Calculated properties

crystal & space group & system & theory & result \\
\hline
Zn4Hg3Se3Te4 & R3m & +1% biaxial strain in the (0001) plane & DFT (r2SCAN) & lattice constant a 4.361 Å; lattice constant c 74.58 Å; density 6.532 g/cm³; mean distance to the nearest neighbour 2.625 Å; shortest distance from Se to its first shell of neighbours 2.459 Å; longest distance from Se to its first shell of neighbours 2.656 Å \\
CaNbVO$_6$ (calcium niobium vanadium oxide) & P1 & - & DFT (r2SCAN) & lattice constant a 3.711 Å; lattice constant b 5.165 Å; lattice constant c 7.046 Å; density 3.973 g/cm³; mean distance to the nearest neighbour 1.854 Å \\
ZrTiIr$_4$Cu$_2$ intermetallic & P4/mmm & - & DFT (r2SCAN) & lattice constant a 3.968 Å; lattice constant c 14.65 Å; density 14.90 g/cm³; mean distance to the nearest neighbour 2.680 Å; shortest distance from Zr to its first shell of neighbours 2.745 Å; longest distance from Zr to its first shell of neighbours 2.806 Å \\
BaMgO$_8$SSe & R3 & at 10 GPa & hybrid DFT (HSE06) & lattice constant a 4.822 Å; lattice constant c 20.89 Å; density 4.745 g/cm³; mean distance to the nearest neighbour 1.689 Å; shortest distance from Se to its first shell of neighbours 1.626 Å; longest distance from Se to its first shell of neighbours 1.638 Å \\